Within a mean-field microkinetic model on optB88-vdW//rev-vdW-DF2 (worse than guessing on published processes), thermal Ru ALD on Ru(10$\bar{1}$5) using sequential pulses of CpRu(CO)2Et, O$_3$ and H$_2$ (doses: 10 Pa for 2 s then 100 Pa for 10 s then 100 Pa for 10 s, with 5 s purges) (remark: this model missed its lab check; every site acts as a step edge in the model; the precursor already loosens a ligand as it lands; the model has no sink for the precursor's carbon, so any that stays limits growth) is found to have a lowest temperature of the ALD window (scanned from 50 to 400 °C) of 175 °C.

thermal ALD of Rh on Rh(111) using Rh(acac)(CO)$_2$ and H$_2$O (doses: 10 Pa for 2 s then 100 Pa for 10 s, with 5 s purges, acac: acetylacetonate) was studied in a mean-field microkinetic model on r2SCAN+rVV10//rev-vdW-DF2 (worse than guessing on published processes) (remark: this model missed its lab check; the model has no sink for the precursor's carbon, so any that stays limits growth; saturation is unsure, as dense layers rebuild the surface; the slab's lower magnetic state isn't used), where its lowest temperature of the ALD window (scanned from 50 to 400 °C) equals 325 °C.